First-principles data

Compound, Case, Functional, Remark, ΔE_overall per atom removed [eV]
MgCl2(10-14), "reaction Mg* + 2 Cl* + HCOOH(g) → Mg vacancy + MgCl(HCOO)(g) + HCl(g) at a top Mg atom (originally bonded to 5 Cl), 1.56 nm² cell", ωB97M-V//r²SCAN+rVV10, r2SCAN+rVV10 missed its lab check on which materials etch, 3.18
fluorinated (-111) facet of m-HfO2 carrying 18.3 F per square nanometre, "reaction Hf* + 4 F* + Hdmae(g) → Hf vacancy + HfF3(dmae)(g) + HF(g) (dmae = 2-dimethylaminoethoxide) at a top Hf atom (originally bonded to already come out onto the surface, 6.3 Å from its site, and has 6 F), 1.31 nm² supercell with the surface rebuilt", rev-vdW-DF2//r²SCAN+rVV10, "r2SCAN+rVV10 missed its lab check on which materials etch; the surface has many rebuilt forms, and lower ones may exist; the surface is metastable, as it has a lower form", 2.00